compound & symmetry & functional & result \\
\hline
Nb2AlB6 (niobium aluminum boride) & P6/mmm & r2SCAN meta-GGA & absorption of a small sphere in water (400 to 700 nm) 13 μm²/μm³; absorption of a small sphere in water (700 to 1350 nm) 5.3 μm²/μm³ \\
LaPO4 & Pnma & r2SCAN meta-GGA & hole mass (along b) 1.3 m_e; hole mass (along c) 1.5 m_e; hole mass (along a) 18 m_e \\
Li2Be2S3 (lithium beryllium sulfide) & C2/c & r2SCAN meta-GGA & mean Bader basin volume (Li) 3.6 Å³; mean Bader basin volume (Be) 2.0 Å³; mean Bader basin volume (S) 30.8 Å³ \\
C8H7NO6 & P21/m & HSE06 hybrid DFT & calculated band gap 4.23 eV \\
Ni-Ag-Ga compound Ni5AgGa4 & P4/mmm & r2SCAN meta-GGA & mean Bader basin volume (Ni) 12.0 Å³; mean Bader basin volume (Ag) 16.0 Å³; mean Bader basin volume (Ga) 11.7 Å³ \\
C3H10Cl2N2 & P21/c & r2SCAN+rVV10 & hole mass (at 5° from the normal to the ab plane) 6.1 m_e; hole mass (along b) 8.8 m_e; hole mass (at 5° from a) 14 m_e \\
CaPtP2 & P2/m & HSE06 hybrid DFT & calculated band gap 0.00 eV \\
HgCdF6 (mercury cadmium fluoride) & R-3 & r2SCAN meta-GGA & energy above hull 89 meV/atom; cohesive energy 2.36 eV/atom; density 5.97 g/cm³; formation energy with spin-orbit coupling -1.526 eV/atom \\